Relaxed structures from a DFT study of interstitial O near the interface of amorphous HfO2 on amorphous InGaZnO4

They can include metastable forms and reference structures, such as a clean host or a free molecule. Learned potentials proposed many of the starting structures, and made any amorphous part.

A periodic cell (Ga40Hf80In40O321Zn40, charge -1, net moment 1 μB), relaxed in HSE06:
521
Lattice="11 11 0 -11 11 0 0 0 26.3517" pbc="T T T"
O -4.9 8.384 0.095
O 6.093 8.427 0.12
O -3.036 12.003 0.056
O 7.968 12.073 0.068
In -9.259 9.274 0.284
In 1.746 9.319 0.254
O 4.415 16.707 0.432
O 4.371 5.791 0.468
O -5.807 11.096 0.529
O 5.219 11.113 0.512
Ga 0.868 4.307 0.73
O -7.525 8.255 0.68
O 3.46 8.305 0.698
Ga 0.875 15.312 0.72
In -1.355 2.08 0.941
O -0.596 5.592 0.875
In -1.402 13.109 0.904
O -0.587 16.582 0.922
Zn -5.777 13.03 1.044
O 0.207 7.964 1.125
Zn 5.247 13.043 1.051
O 0.206 18.943 1.143
O -3.314 9.746 1.514
O 7.696 9.801 1.524
Zn 6.97 7.418 1.561
Zn -4.008 7.465 1.595
O -3.793 5.397 1.667
O -3.798 16.373 1.665
In -6.146 9.553 1.835
In 4.882 9.57 1.829
In -1.274 9.532 1.867
O -10.251 10.266 1.882
O 0.766 10.287 1.861
In -9.101 12.005 1.926
In 1.905 12.033 1.93
In -1.284 20.496 1.877
O 0.752 2.805 1.996
O 1.844 5.349 1.992
Zn -3.716 11.574 2.027
O 0.759 13.822 1.994
O 1.87 16.35 1.974
Zn 7.298 11.609 2.064
Ga -1.984 5.491 2.214
In 3.628 6.626 2.239
O -7.362 13.134 2.243
O 3.655 13.149 2.237
Ga -1.995 16.484 2.235
In 3.652 17.593 2.189
O -2.205 7.423 2.317
O -2.23 18.421 2.319
O -4.382 13.387 2.414
O 6.623 13.416 2.417
Ga 0.647 6.753 2.462
Ga 0.661 17.73 2.477
O -1.748 3.658 2.639
O -1.724 11.839 2.647
O -1.763 14.642 2.647
O 9.271 11.871 2.693
O -5.629 7.733 2.775
O 5.377 7.742 2.779
O -7.789 10.414 2.849
O 3.224 10.431 2.838
Zn 2.958 3.773 2.919
Zn 2.963 14.78 2.918
Zn -4.809 15.203 2.904
Zn 6.213 15.226 2.934
O 1.975 7.817 3.124
O 1.99 18.805 3.116
O -5.135 10.825 3.393
O 5.872 10.84 3.404
O 4.504 4.896 3.473
O 4.511 15.906 3.476
O -0.532 5.915 3.635
Ga -9.37 9.594 3.584
Ga 1.641 9.615 3.571
O -0.533 16.908 3.648
Zn -6.754 11.903 3.728
Zn 4.249 11.914 3.729
In 0.109 3.841 3.798
In 0.102 14.828 3.795
O -0.7 9.285 3.926
Zn -2.87 13.441 3.854
Zn 8.166 13.459 3.869
O -0.704 20.273 3.938
O -9.787 11.605 4.104
O 1.219 11.614 4.093
O -3.361 5.993 4.538
In -1.897 7.594 4.508
O -3.347 16.986 4.543
In -1.895 18.586 4.522
O 1.993 4.023 4.596
In -0.816 11.369 4.58
In 10.184 11.357 4.598
O 1.988 15.028 4.587
In -5.215 7.196 4.75
In 5.8 7.198 4.746
O 3.688 6.871 4.938
Ga -4.16 10.383 4.857
Ga 6.842 10.383 4.867
O -3.722 8.651 4.988
O 7.285 8.652 5
O -4.242 14.289 5.047
O 6.773 14.291 5.045
O 3.682 17.867 4.962
O -0.807 2.647 5.195
O -2.839 11.688 5.228
O -0.8 13.634 5.196
O 8.168 11.677 5.252
O -8.961 9.434 5.436
O 2.054 9.448 5.424
O -7.27 12.688 5.402
O 3.732 12.702 5.401
In 3.623 4.877 5.548
In 3.615 15.872 5.552
Ga -3.764 4.832 5.907
Ga -3.764 15.824 5.908
Ga -8.01 8.041 6.145
Ga 2.998 8.046 6.127
In -9.003 11.631 6.089
In 2 11.633 6.086
Zn -5.594 13.182 6.07
Zn 5.417 13.178 6.062
O -5.383 5.635 6.319
O 5.621 5.645 6.311
O -5.041 11.103 6.324
O 5.958 11.1 6.333
O -1.098 7.503 6.446
O -0.058 10.746 6.471
O -1.104 18.499 6.467
O -0.057 21.739 6.492
O -6.275 8.518 6.734
O 4.731 8.511 6.731
Zn 0.369 8.797 6.744
Zn 0.364 19.788 6.766
Ga -0.393 3.058 6.944
Ga -0.394 14.056 6.945
Ga -3.304 12.002 7.085
Ga 7.702 11.994 7.099
O 0.042 4.772 7.428
O -2.7 4.919 7.41
O 1.798 7.435 7.351
O 0.032 15.769 7.433
O -2.712 15.912 7.421
O 1.795 18.432 7.377
Ga -6.157 10.19 7.48
Ga 4.844 10.181 7.487
O 0.973 1.932 7.591
O 3.272 4.537 7.557
Ga -1.261 6.105 7.579
O 0.973 12.93 7.588
O 3.259 15.531 7.559
Ga -1.275 17.099 7.598
Zn -5.486 6.999 7.727
Zn 5.528 6.999 7.73
O -7.904 10.739 7.707
O 3.098 10.734 7.705
O -4.566 13.273 7.709
O 6.439 13.273 7.704
O -1.84 2.187 7.763
O -1.847 13.188 7.758
O -2.596 10.599 8.039
Zn 1.715 5.629 8.079
O 8.412 10.599 8.064
Zn 1.702 16.62 8.092
In -0.653 11.379 8.391
In 10.355 11.382 8.406
O -3.874 7.342 8.698
O 7.147 7.328 8.703
O 0.554 9.548 8.804
O 0.557 20.537 8.831
In -3.236 3.484 8.927
In -3.242 14.475 8.942
O -5.306 10.474 9.052
O 5.706 10.464 9.055
Zn 1.975 2.3 9.169
O 4.458 6.481 9.249
Zn 1.982 13.293 9.161
Ga 4.162 15.574 9.248
O 4.441 17.477 9.245
Ga 4.16 4.58 9.258
O -0.816 6.696 9.316
In 7.505 9.238 9.294
In -3.513 9.253 9.283
Ga -8.678 10.043 9.264
Ga 2.32 10.035 9.264
O -0.809 17.678 9.337
Zn -5.573 12.443 9.491
Zn 5.443 12.443 9.475
O -7.127 13.744 9.582
O 3.882 13.74 9.572
Ga -0.17 8.362 10.039
O -7.432 8.952 10.031
O 3.585 8.956 10.024
O -4.949 15.526 10.014
O 6.055 15.531 9.99
O 2.349 5.449 10.088
O 2.331 16.437 10.098
Ga -0.155 19.343 10.065
O -8.916 11.516 10.28
O 2.096 11.514 10.271
O -0.943 11.918 10.328
O 10.064 11.903 10.347
O -3.885 12.995 10.295
O 7.135 12.995 10.277
In 6.259 6.648 10.549
In -4.754 6.655 10.539
Ga 3.099 7.185 10.539
Ga 3.086 18.174 10.534
O -2.055 4.004 10.62
O -1.791 9.044 10.574
O -2.071 14.995 10.645
O -1.776 20.023 10.599
Ga -1.464 5.736 10.773
Ga -1.467 16.724 10.793
O 1.286 2.833 10.926
O 1.296 13.816 10.925
O 1.332 7.96 11.022
O -4.613 8.807 11.081
O 6.399 8.797 11.08
Ga -6.16 9.895 11.132
Ga 4.862 9.902 11.114
O 1.329 18.916 11.071
O -6.09 11.726 11.315
O 4.939 11.735 11.304
In -2.655 11.777 11.378
In 8.337 11.756 11.373
Zn 0.587 11.669 11.535
Zn 0.589 0.617 11.554
Ga 1.623 4.489 11.606
O -2.907 6.499 11.593
In -7.728 12.918 11.624
In 3.294 12.917 11.605
Ga 1.601 15.471 11.62
O -2.905 17.484 11.624
Zn -4.266 14.424 11.705
Zn 6.753 14.41 11.683
O -0.066 5.306 11.877
O -6.534 6.781 11.855
O 4.482 6.781 11.86
O -0.09 16.279 11.923
O 3.364 3.99 12.212
O 3.352 14.984 12.213
In -1.152 3.305 12.499
In -2.479 8.517 12.525
O 0.191 9.981 12.509
In -2.458 19.489 12.55
O 0.207 20.94 12.547
In -1.202 14.331 12.564
O -6.822 9.496 12.827
O 4.219 9.518 12.82
Ga 4.38 5.296 12.901
Ga 0.997 8.385 12.915
O -3.109 10.546 12.916
O 7.877 10.521 12.908
O -3.125 13.248 12.894
O 7.889 13.235 12.878
Ga 4.361 16.296 12.889
Ga 0.995 19.336 12.965
O -0.337 1.534 13.084
O -0.35 12.56 13.095
O 6.102 15.583 13.128
O -4.895 15.582 13.184
O 1.958 6.77 13.349
O 2.483 12.114 13.326
O -0.684 7.568 13.353
O -8.528 12.117 13.356
O 1.949 17.72 13.435
O -0.679 18.53 13.409
Zn -5.5 8.395 13.543
Zn 5.532 8.397 13.522
O 0.939 3.935 13.596
Zn -3.367 5.865 13.64
O 0.95 14.933 13.622
Zn -3.371 16.846 13.728
O -3.818 7.691 13.841
O -1.801 4.714 13.922
O 7.201 7.683 13.873
Zn -0.759 10.741 13.944
Zn 10.255 10.742 13.957
O -1.79 15.713 14.034
Hf 0.156 5.815 14.091
Zn -7.832 10.432 14.148
Zn 3.218 10.461 14.145
Hf 0.157 16.784 14.175
Hf 7.242 11.948 14.519
Hf 1.24 13.137 14.535
Hf 1.229 2.16 14.566
Hf -3.745 11.975 14.553
O 4.192 5.564 14.727
O 1.835 8.96 14.669
O 4.204 16.533 14.725
O 1.811 19.897 14.735
O 5.446 13.172 14.796
O -5.53 13.217 14.871
Hf 2.973 7.277 15.191
O 4.743 8.278 15.337
O -2.184 10.85 15.277
O 8.809 10.844 15.266
Hf 5.551 15.133 15.301
Hf 2.973 18.215 15.254
O -6.281 8.25 15.36
Hf -5.504 15.166 15.394
O -10.487 11.346 15.517
O 0.522 11.347 15.493
O -0.472 2.724 15.634
O 1.582 5.878 15.655
O -5.018 10.838 15.71
O 5.998 10.85 15.739
O -0.392 13.737 15.695
O -2.891 13.308 15.789
O 8.041 13.297 15.777
O 1.61 16.782 15.783
O -3.869 5.175 15.886
O -0.86 5.911 15.895
O 2.535 2.622 15.985
Hf -1.912 4.167 16.039
O 2.561 13.636 15.961
O -3.891 16.154 15.976
O -0.838 16.941 15.989
O -7.795 10.821 16.063
O 3.23 10.893 16.061
Hf -1.85 15.172 16.179
Hf -1.225 12.09 16.525
Hf 9.751 12.084 16.521
Hf -6.495 12.293 16.522
Hf 4.556 12.341 16.534
Hf -9.664 9.796 16.741
Hf 1.372 9.813 16.72
Hf -5.087 9.021 16.799
Hf 5.919 9.022 16.796
O -3.36 8.073 16.875
O 7.645 8.086 16.91
O 4.924 14.566 17.033
O 2.499 7.98 17.073
O -0.132 8.249 17.066
O -6.3 14.628 17.088
O 2.476 18.876 17.15
O -0.126 19.22 17.158
Hf 0.588 6.355 17.346
Hf 0.627 17.349 17.459
O 0.25 4.188 17.551
O 0.079 15.2 17.617
Hf 2.156 3.424 17.839
O -0.467 10.608 17.76
O 10.522 10.613 17.771
Hf 1.96 14.331 17.755
O -2.378 4.636 17.885
Hf -3.944 6.137 17.945
O -5.743 7.374 17.881
O 5.243 7.357 17.857
O -5.099 12.39 18.009
O -2.449 15.632 17.998
Hf -3.994 17.137 17.998
Hf -1.838 8.787 18.089
O 5.913 12.335 18.054
Hf -1.851 19.77 18.152
O -1.602 1.949 18.296
O 2.269 5.525 18.309
O -7.534 12.84 18.287
O -1.612 12.954 18.295
O -8.767 10.194 18.434
O 2.276 10.229 18.412
O 3.5 13.059 18.37
O -5.869 9.861 18.524
O -2.981 10.413 18.47
O 8.044 10.422 18.527
O 5.17 9.824 18.558
O 2.221 16.206 18.612
O 1.081 13 18.894
O 1.099 2.154 18.993
Hf -7.384 8.424 18.999
Hf 3.634 8.389 18.991
O -4.925 4.959 19.11
O -2.67 7.169 19.139
Hf -5.781 14.049 19.131
Hf 5.329 14.086 19.11
O -4.941 15.894 19.116
Hf -0.895 3.7 19.199
O -2.74 18.181 19.213
O -0.259 6.032 19.269
Hf -1.043 14.7 19.317
O -0.361 17.026 19.352
Hf -1.186 11.37 19.639
O 3.152 4.212 19.661
O 1.746 7.777 19.721
Hf -4.584 11.212 19.724
Hf 9.785 11.392 19.661
O 1.705 18.75 19.713
Hf 6.398 11.189 19.763
Hf -8.392 11.744 19.784
Hf 2.649 11.737 19.763
O -0.904 9.069 19.909
O -0.915 20.103 19.951
O -4.043 13.279 20.087
O 6.936 13.39 20.182
Hf 1.589 5.745 20.294
O -2.223 4.659 20.425
O -6.379 12.22 20.432
O 4.67 12.217 20.443
Hf 1.43 16.787 20.418
O 4.301 7.318 20.569
O -6.708 7.424 20.624
O -7.894 9.829 20.645
O 3.161 9.827 20.632
O -2.295 15.622 20.63
O -1.183 2.177 20.74
O 0.664 11.124 20.684
O -10.362 11.163 20.691
O -1.134 13.096 20.73
O 0.494 4.11 20.798
O 4.356 14.845 20.776
O 0.522 15.023 20.774
Hf -1.622 6.525 20.86
O -2.776 11.051 20.876
O 8.203 11.117 20.921
Hf 0.865 9.07 21.038
Hf -1.717 17.538 20.964
O -5.922 14.703 21.14
Hf 0.859 20.097 21.054
O -4.928 9.839 21.442
O 2.414 12.993 21.431
O 6.064 9.857 21.468
O -8.577 13.064 21.454
Hf -3.748 14.525 21.628
Hf -3.331 3.509 21.669
O 0.222 7.011 21.709
Hf 4.63 16.678 21.733
Hf 0.498 2.276 21.844
Hf 4.636 5.711 21.822
O -2.942 7.733 21.82
Hf 0.505 13.188 21.841
O 0.188 18.021 21.751
O -2.987 18.812 21.867
O -4.433 5.211 22.103
O 2.552 5.862 22.059
O 2.536 16.872 22.077
O -4.4 16.391 22.222
Hf -6.735 9.19 22.272
Hf 4.246 9.258 22.308
Hf -2.994 9.678 22.335
Hf 4.246 13.309 22.323
Hf 7.995 9.739 22.385
Hf -6.774 13.232 22.42
O 2.152 8.661 22.622
O -0.841 9.491 22.576
O 2.141 19.65 22.628
O -0.847 20.523 22.598
O -2.025 5.499 22.796
O -6.873 11.159 22.888
O 4.127 11.22 22.885
O 6.272 13.448 22.897
O -1.959 16.729 22.938
O -4.783 13.315 23.007
O -5.866 7.343 23.093
O 5.057 7.394 23.117
O -2.337 13.968 23.106
O -2.161 2.813 23.197
O 4.197 15.255 23.242
O 4.111 4.24 23.309
Hf 1.552 6.944 23.446
O 0.665 0.803 23.463
Hf -3.692 6.666 23.501
O 0.701 11.77 23.463
O 0.415 14.32 23.527
Hf 1.541 17.958 23.503
O 0.492 3.366 23.551
Hf -3.68 17.751 23.605
O -2.403 11.099 23.954
O 8.582 11.091 24.027
O -3.672 8.71 24.068
O 7.289 8.773 24.112
Hf -1.251 4.367 24.309
Hf -0.518 10.379 24.349
O 3.323 13.108 24.324
Hf -1.279 15.337 24.263
O -7.682 13.012 24.379
Hf -0.525 21.392 24.38
O -6.969 9.211 24.518
Hf -3.501 12.872 24.501
Hf 7.443 12.95 24.526
O 0.12 5.998 24.577
O 4.008 9.294 24.552
O -4.81 11.253 24.64
O 6.183 11.321 24.615
O 0.123 16.972 24.63
O 2.967 6.369 24.73
O 2.988 17.325 24.717
O -5.056 5.813 24.854
O 0.665 8.611 24.905
Hf -6.814 11.171 24.94
Hf 4.187 11.26 24.927
O -5.088 16.865 24.898
O 0.661 19.589 24.916
Hf 1.254 2.027 25.004
Hf 1.241 13.033 25.01
O -2.452 6.354 25.181
Hf 4.008 15.319 25.212
Hf 3.998 4.386 25.275
Hf -6.363 7.379 25.321
O -2.517 17.356 25.333
Hf 4.597 7.439 25.354
O -2.774 3.625 25.479
O -2.724 14.532 25.527
Hf -0.811 7.249 25.843
Hf -3.654 9.952 25.773
Hf 7.345 10.024 25.797
O 5.552 14.098 25.814
O -0.128 0.767 25.942
O -0.258 3.299 25.939
O -1.646 9.225 25.869
O -0.161 11.774 25.907
O -5.479 14.175 25.887
O -0.244 14.312 25.929
Hf -0.826 18.224 25.877
O -1.649 20.226 25.897
O 2.267 3.668 26.043
O 2.27 14.664 26.026
O 2.418 11.379 26.148
Zn -4.159 4.757 26.232
O -8.575 11.293 26.165
Zn -4.113 15.741 26.201
